First-principles data

- gaseous GaH3(NMe3), name: trihydrido(trimethylamine)gallium: ωB97M-V//ωB97X-D3(BJ) (remark: the ion is at best metastable) Ga 4p share of the extra electron's orbital in the fragmented anion 81 %, Ga 4s share of the extra electron's orbital in the fragmented anion 9 %, H 1s share of the extra electron's orbital in the fragmented anion 7 %, root-mean-square radius of the extra electron's orbital in the fragmented anion 2.2 Å
- gaseous GaMe2(NH3), name: amminedimethylgallium: ωB97M-V//ωB97X-D3(BJ) Ga 4p share of the extra electron's orbital in the fragmented anion 36 %, Ga 4s share of the extra electron's orbital in the fragmented anion 30 %, C 2p share of the extra electron's orbital in the fragmented anion 16 %, H 1s share of the extra electron's orbital in the fragmented anion 6 %, C 2s share of the extra electron's orbital in the fragmented anion 4 %, share of the extra electron's orbital in the fragmented anion that lies outside the free atoms' occupied shells 6 %
- gaseous GaH3(PMe3), name: trihydrido(trimethylphosphine)gallium: ωB97M-V//ωB97X-D3(BJ) (remark: the ion is at best metastable) Ga 4p share of the extra electron's orbital in the fragmented anion 80 %, Ga 4s share of the extra electron's orbital in the fragmented anion 10 %, H 1s share of the extra electron's orbital in the fragmented anion 7 %, root-mean-square radius of the extra electron's orbital in the fragmented anion 2.2 Å
- gaseous Ga(NH3), name: amminegallium: ωB97M-V//ωB97X-D3(BJ) Ga 4p share of the extra electron's orbital in the fragmented anion 99 %, root-mean-square radius of the extra electron's orbital in the fragmented anion 2.5 Å